DFT results

[r2SCAN+rVV10] monoclinic PdC4N2H6Br2 in No. 14: calculated smallest direct gap = 2.40 eV
[r2SCAN+U] monoclinic CuFe2(PO4)3 in No. 15: orbital-resolved DOS at EF for Cu 3d (eV⁻¹ per Cu atom) = 0.12, orbital-resolved DOS at EF for Fe 3d (eV⁻¹ per Fe atom) = 0.16, orbital-resolved DOS at EF for P 3p (eV⁻¹ per P atom) = 0.006, orbital-resolved DOS at EF for O 2p (eV⁻¹ per O atom) = 0.34